First-principles data

Ga₇BN₈ (No. 8) | DFT-r2SCAN | square root of the 1D mean-square displacement of B at 0 K 5.4 pm | square root of the 1D mean-square displacement of B at room temperature 6.4 pm | square root of the 1D mean-square displacement of N at 0 K 4.8 pm | square root of the 1D mean-square displacement of N at room temperature 6.0 pm | square root of the 1D mean-square displacement of Ga at 0 K 3.4 pm | square root of the 1D mean-square displacement of Ga at room temperature 5.6 pm